DFT results

| Compound | Case | Functional | Remark | Minimum segregation energy over all sites, relative to a substitutional site in bulk Mo (negative if bound) [eV] |
|---|---|---|---|---|
| Au at the bcc Mo Σ19 (116)[1-10] symmetric tilt boundary | areal solute density 1/0.61 nm⁻² | GGA-PBEsol | the same calculation in r2SCAN missed its lab check | -1.29 |